{"formula": "NiPt", "sg": "Amm2", "case": "+1% strain along [001], no Poisson relaxation", "xc": "CHGNet 0.3.0 (machine-learned potential)", "strain energy Es [meV per atom]": 0.971, "uniaxial stress (+ tensile, − compressive) [GPa]": 2.379}